First-principles data

formula & symmetry & system & theory & remark & result & measured \\
\hline
KPb4Pt & Immm, #71 & - & DFT-r2SCAN & - & root-mean-square Fermi velocity 5.31 10⁵ m/s; plasma frequency along a 4.23 eV; plasma frequency along b 1.01 eV; plasma frequency along c 0.50 eV & - \\
Bi8CoPd3 & P2/m, #10 & (110) face, non-spin-polarized & r2SCAN+rVV10 & - & work function 4.4 eV & - \\
cotunnite-type H2Sr & Pnma, #62 & - & DFT-r2SCAN & - & lattice thermal conductivity in its best direction at 300 K by the Boltzmann equation in r2SCAN 9.52 W/(m K) & - \\
GaNaTe2 & I4/mcm, #140 & - & ensemble Monte Carlo (on r2SCAN's valleys corrected by HSE06) & with the atoms held under strain & mean velocity of electrons over their first 50 nm at 20 kV/cm 0.51 10⁷ cm/s; drift velocity of electrons at 20 kV/cm 0.622 10⁷ cm/s & - \\
Ba3NiO5 & I4/mcm, #140 & gap: HSE06 & an index that was given by hand & with an index that was given by hand & mask's difference in best focus between two pitches 14.6 nm; thickness for an optical density of 3 at 193 nm 233 nm; contrast of the mask's dense lines 99.8 %; film's refractive index n at 193 nm 2.03 & - \\
AuSSb & Pca2_1, #29 & - & strained cells' levels (r2SCAN, without spin-orbit coupling) & - & electrons' deformation potential 1.6 eV & - \\
Cu2Rh3Sb & P-3m1, #164 & - & DFT-r2SCAN & - & shear modulus 61 GPa; Young's modulus 166 GPa & - \\
almandine garnet Al2Fe3O12Si3 & - & - & r2SCAN+U & - & calculated least direct gap 3.19 eV & - \\
CdIn2Se4 & I-42m & - & r2SCAN+rVV10 & - & density 5.49 g/cm³; energy above competing phases -24 meV/atom; cohesive energy 3.19 eV/atom & CdIn2Se4 (tetragonal pseudocubic, P-42m): density = 5.54 g/cm³ \\
Bi2FeO6 & C2/c, #15 & temperature: 300 & Boltzmann equation in r2SCAN & - & mean width of the phonons, as a share of their frequency, in r2SCAN at 300 K 9.2 % & - \\
CdGaPS & R3m & - & a fit to the RPA's screening (on r2SCAN's bands) & - & inverse range of the screening 1.24 Å⁻¹ & - \\
Ba2O8Sn3 & P6_3mc, #186 & - & DFT-HSE06 & - & lattice thermal conductivity in its best direction at 300 K by the Boltzmann equation in HSE06 3.96 W/(m K) & - \\